OH-terminated m-ZrO₂(001) (7.5 bridging OH nm⁻²), N atom (in C9H17N2Zr; bonded to 2 C and Zr, and to Zr of the surface) of the adsorbed product of the step O-H* + ZrCp(NMe2)3 → O-Zr(C5H5)(NMe2)2* + HNMe2, adsorbed at an areal density of 0.93/nm²; r²SCAN+rVV10 (remark: the product may have lower forms); minimum N–C bond length 1.46 angstrom; longest N–C bond length 1.47 angstrom; d(N–Zr) 2.26 angstrom; N–Zr(surf) bond length 2.49 angstrom; height along the surface normal, measured from the adsorbate-free slab's topmost heavy atom 1.4 angstrom